* SrPdSb [P63/mmc]: r2SCAN electrical resistivity due to phonon scattering at 300 K in the direction of highest conductivity, calculated with r²SCAN 22.25 μΩ-cm, ratio of the largest to the smallest principal resistivity calculated with r2SCAN 15.83, electrical resistivity due to phonon scattering at 77 K, calculated with Ziman's formula and the r2SCAN functional 6.93 μΩ-cm, temperature coefficient of the phonon-limited resistivity at 300 K in r2SCAN 0.34 % per K, Drude momentum relaxation time at T = 300 K calculated with r²SCAN 7.4 fs, r2SCAN plasma frequency 4.51 eV
* LaPd2Ga3 [P6/mmm]: isotropic Eliashberg theory in PBEsol isotropic Eliashberg Tc 1.2 K
* NaTlPtS2 [Cmc21]: PBE, of the electrons alone, at long wavelengths refractive index 3.173, refractive index anisotropy (Δn) 0.759
* TlLuTe2 [R-3m]: r2SCAN high-frequency dielectric constant 9.05
* La2O2BrCl [P4mm]: r2SCAN ΔHf -3.40 eV per atom
* Pd3HgTl2 [P6/mmm]: r2SCAN, from the Fermi surface directionally averaged Drude plasma energy 5.53 eV
* MgIrSb [F-43m]: r2SCAN calculated E_gap 0.00 eV
* LiZnSiPN4 [I-4]: r2SCAN+rVV10 calculated min. direct gap 4.52 eV